HSE06 predicts that Mg<sub>2</sub>Cd<sub>2</sub>SSe<sub>3</sub> (No. 156) has a formation energy of -1.09 eV per atom.